- Zr vacancy on Si-terminated C49 ZrSi2(130), ideal cut, lowest-energy termination: RPBE + transition-state theory with r2SCAN vibrations (remark: the same calculation in r2SCAN missed its lab check on pure metals' adatoms; its lowest form is Si vacancy plus Zr vacancy plus Si adatom; a lower path may exist; a lower form of the defect may exist; this ideal face wouldn't be stable in equilibrium) log10 D of the defect itself, not weighted by its concentration, in cm²/s at 300 °C along [001] -23.0, log10 of the surface diffusion coefficient for mass transport times layer thickness, δD_s in cm³/s, at 100 °C along [001] for the stoichiometric crystal -46.7, log10 of the surface diffusion coefficient for mass transport times layer thickness, δD_s in cm³/s, at 300 °C along [001] for the stoichiometric crystal -33.7, log10 of the surface diffusion coefficient for mass transport times layer thickness, δD_s in cm³/s, at 400 °C along [001] for the stoichiometric crystal -30.1
- Si vacancy on the Si termination of B20-phase RhSi(111), ideal cut, lowest-energy termination: r2SCAN + transition-state theory with r2SCAN vibrations (remark: this method missed its lab check on pure metals' adatoms; this ideal face wouldn't be stable in equilibrium) log10 of the single-defect diffusivity in cm² s⁻¹ at 300 °C -11.3, log10 of the surface diffusion coefficient for mass transport times layer thickness, δD_s in cm³/s, at 100 °C for the stoichiometric crystal -30.2, log10 of the surface diffusion coefficient for mass transport times layer thickness, δD_s in cm³/s, at 300 °C for the stoichiometric crystal -23.3, log10 of the surface diffusion coefficient for mass transport times layer thickness, δD_s in cm³/s, at 400 °C for the stoichiometric crystal -21.4
- tantalum adatom on the aluminum-terminated (101) face of D022-type Al$_{3}$Ta, ideal cut, lowest-energy termination: PBEsol + transition-state theory with r2SCAN vibrations (remark: the same calculation in r2SCAN missed its lab check on pure metals' adatoms; its lowest form is Ta on Al's site plus Al adatom; a lower path may exist; this ideal face wouldn't be stable in equilibrium) log10 D of the defect itself, not weighted by its concentration, in cm²/s at 300 °C along [010] -16.1, log10 of the surface diffusion coefficient for mass transport times layer thickness, δD_s in cm³/s, at 100 °C along [010] for the stoichiometric crystal -34.8, log10 of the surface diffusion coefficient for mass transport times layer thickness, δD_s in cm³/s, at 300 °C along [010] for the stoichiometric crystal -26.4, log10 of the surface diffusion coefficient for mass transport times layer thickness, δD_s in cm³/s, at 400 °C along [010] for the stoichiometric crystal -24.1
- CoSi$_{2}$ in Fm$\bar{3}$m, cubic, interstitial Si: RPBE + transition-state theory with r2SCAN vibrations (remark: the same calculation in r2SCAN missed its lab check on diffusion in compounds; its lowest form is Si on Co's site plus Co interstitial; the vibrations may not be converged with the k-points) base-10 logarithm of the defect diffusivity in cm²/s at 300 °C -22.9
- IrSi in Pnma, orthorhombic, V_IrV_Si: PBEsol + transition-state theory with r2SCAN vibrations (remark: the same calculation in r2SCAN missed its lab check on diffusion in compounds; the perfect crystal would probably distort at 0 K; a lower path may exist; the crystal distorts easily, so it may depend on the cell) log10(D$_{defect}$,a / cm² s⁻¹) at 300 °C -16.6
- NbSi$_{2}$ in P6$_{2}$22, hexagonal, V_NbV_Si: RPBE + transition-state theory with r2SCAN vibrations (remark: the same calculation in r2SCAN missed its lab check on diffusion in compounds; a lower path may exist) lg D of the defect itself, ⊥ c, 300 °C, D in cm² s⁻¹ -22.3
- Ni$_{5}$Al$_{3}$ in Cmmm, orthorhombic, Al-site vacancy, with the a axis shorter than b: RPBE + transition-state theory with r2SCAN vibrations (remark: the same calculation in r2SCAN missed its lab check on diffusion in compounds) lg D of the migrating defect in the [010] direction (b axis), D in cm² s⁻¹, 300 °C -17.5
- Al$_{3}$Zr in I4/mmm, tetragonal, interstitial Zr, D023 structure: r2SCAN + transition-state theory with r2SCAN vibrations (remark: this method missed its lab check on diffusion in compounds; its lowest form is Zr on Al's site plus Al interstitial) lg D of the defect itself, ⊥ c, 300 °C, D in cm² s⁻¹ -18.1
- gold vacancy on the (10$\bar{1}$)-oriented surface of P21/m-structured AuAl with both Al and Au in the terminating layer, ideal cut, lowest-energy termination, cell with β = 92°: r2SCAN + transition-state theory with r2SCAN vibrations (remark: this method missed its lab check on pure metals' adatoms; a lower path may exist; this ideal face wouldn't be stable in equilibrium) lg D$_{defect}$ (D in cm²/s, 300 °C, ⊥ [010]) -10.1, log₁₀ δD (surface mass transport, cm³/s, 100 °C, across [010], stoichiometric) -30.9, log₁₀ δD (surface mass transport, cm³/s, 300 °C, across [010], stoichiometric) -23.3, log₁₀ δD (surface mass transport, cm³/s, 400 °C, across [010], stoichiometric) -21.2
- surface vacancy on fcc Al(331), ideal cut: r2SCAN + transition-state theory with r2SCAN vibrations (remark: this method missed its lab check on pure metals' adatoms) lg D$_{defect}$ (D in cm²/s, 300 °C, ⊥ [$\bar{1}$10]) -12.0, log10 of the surface diffusivity δD_s perpendicular to [$\bar{1}$10] in cm³/s at 100 °C -29.0, log10 of the surface diffusivity δD_s perpendicular to [$\bar{1}$10] in cm³/s at 300 °C -21.7, log10 of the surface diffusivity δD_s perpendicular to [$\bar{1}$10] in cm³/s at 400 °C -19.7
- extra Al atom adsorbed on the terminating Al layer of Os$_{2}$Al$_{3}$-type Ru$_{2}$Al$_{3}$(001), ideal cut, lowest-energy termination: r2SCAN + transition-state theory with r2SCAN vibrations (remark: this method missed its lab check on pure metals' adatoms; uses lower magnetic states in which it wasn't relaxed) log10 of the single-defect diffusivity in cm² s⁻¹ at 300 °C -5.3, log10 of the surface diffusion coefficient for mass transport times layer thickness, δD_s in cm³/s, at 100 °C for the stoichiometric crystal -40.5, log10 of the surface diffusion coefficient for mass transport times layer thickness, δD_s in cm³/s, at 300 °C for the stoichiometric crystal -29.6, log10 of the surface diffusion coefficient for mass transport times layer thickness, δD_s in cm³/s, at 400 °C for the stoichiometric crystal -26.5
- PdAl in P2$_{1}$3, cubic, substitutional Al on the Pd sublattice paired with a single Pd vacancy: r2SCAN + transition-state theory with r2SCAN vibrations (remark: this method missed its lab check on diffusion in compounds) base-10 logarithm of the defect diffusivity in cm²/s at 300 °C -20.6